Simulation summary

AsSbU (I4/mmm, No. 139) was studied in r²SCAN+rVV10, where its density ρ equals 9.75 g/cm³, its atomization energy per atom equals 4.68 eV/atom and its DOS at EF equals 0.189 per eV per atom. When AsSbU (Cu2Sb type, P4/nmm) is measured, the density is 9.9 g/cm³ (X-ray density, X-ray diffraction). Within PBEsol, quasi-harmonic to first order, BNiTa (Pnma, No. 62) is found to have an average linear thermal expansion coefficient at room temperature (PBEsol) of 6.3 10⁻⁶/K, a linear thermal expansivity α averaged from 300 K to 1000 K using the PBEsol functional of 7.3 10⁻⁶/K and an average Grüneisen parameter at room temperature (PBEsol) of 1.71. Al3CoNi3Si (P1, No. 1) was studied in r2SCAN, where its net magnetization equals 0.00 μB/atom. magnesium aluminum hydride (P1, No. 1) was studied in HSE06, where its calculated smallest valence-to-conduction band separation at the same k-point equals 3.89 eV. Mo2RuTe4 (P-1, No. 2) (nonmagnetic calculation) was studied in r²SCAN+rVV10, where its density ρ equals 7.57 g/cm³ and its atomization energy per atom equals 4.46 eV/atom. Within r²SCAN+rVV10, CdI6Tl4 (P4/mnc, No. 128) is found to have a net magnetization of 0.00 μB/atom. Cs2CrSnCl6 (I4/mmm) was studied in r2SCAN, where its E_form equals -1.72 eV/atom. BaGeHgSe4 (Ama2, No. 40) was studied in PBE, where its density ρ equals 5.47 g/cm³, its formation energy ΔEcp relative to the most competing phases equals -18 meV per atom and its atomization energy per atom equals 3.15 eV/atom. Experimentally, it has a density of 5.812 g/cm³ (orthorhombic, 153 K, calculated from lattice parameters, X-ray). O4TiW (I41md, No. 109) was studied in r2SCAN, where its average volume per atom equals 10.9 A^3/atom. As3KPd5 (Cmcm, No. 63) was studied in r2SCAN, where its E_form equals -0.48 eV/atom. Within r2SCAN, B3CoNi2 (Cmcm, No. 63) is found to have a maximum magnetic moment on an individual atom of 0.37 μB, a saturation magnetization of 0.00 T, an absolute value of the spin polarization at EF of 0.0 % and an energy advantage of parallel spin alignment over the best alternative arrangement of -4 meV per magnetic atom. C2CoLiO6 (R-3, No. 148) was studied in r2SCAN, where its average volume per atom equals 8.5 A^3/atom. Within PBE, Se3Sr2Tl2 (R-3m, No. 166) is found to have an E_form of -1.35 eV/atom. Within PBE, B2CaW2 (I4/mmm, No. 139) is found to have a calculated band gap of 0.00 eV. ClIMn (Pmn21, No. 31) was studied in r²SCAN+U+rVV10, where its average volume per atom equals 27.6 A^3/atom. Within HSE06, InRbScSe3 (C2/m, No. 12) is found to have a calculated band gap of 2.29 eV.